Computed values

crystal  space group  method  formation energy [eV per atom]
MnCu4Cd5  P4/mmm  PET-OMat-S (machine-learned potential)  0.10